Computed values

Crystal; Space group; Case; Method; Remark; Result
tetragonal NbCo3Si5; No. 119; -; DFT (PBEsol); -; lowest optical-branch frequency at the BZ center (negative for an imaginary mode) 126.7 cm-1
monoclinic Au2InSn; No. 8; -; BEEF-vdW; doubtful: it includes the strain energy of another functional's geometry; configurational energy (R3m ordering taken as zero) 19.00 meV/atom
YZr2Co3; P4/mmm; -; MACE-MPA-0 (machine-learned potential); -; average volume per atom 17.2 Å³/atom
rhombohedral La2PbI2; No. 166; biaxial ε∥ = -1%, (001) plane; vdW-DF3-opt1; -; calculated band gap 0.18 eV